DFT results

amorphous SiO₂ with 4.1×10¹⁴ OH/cm², MoO2Cl2 adsorbed on a full inhibitor layer of bis(dimethylamino)dimethylsilane (bound by SiMe2(NMe2)2 + H* → SiC4H12N* + C2H7N; 2.1 per nm²), less one molecule per cell,, 1.45 nm² cell; r²SCAN+rVV10 (remark: a better pose may have been missed; one patch of a glass that a learned potential made; the reference layer relaxed to a lower form; the slab has a lower form); minimum Mo(molecule)–N(inhibitor) distance 2.38 Å; z(Mo, precursor) − z(top heavy atom, undisturbed layer) 1.6 Å; net QTAIM (Bader) charge of the adsorbed species -0.19 e
bulk crystalline MnCl₂ [R-3m], etch reaction MnCl2(s) + 2 NH3(g) → MnCl2(NH3)2(g); rev-vdW-DF2//r²SCAN+rVV10 (remark: only r2SCAN+rVV10 has a lab check's verdict); ΔE_overall per atom removed 0.08 eV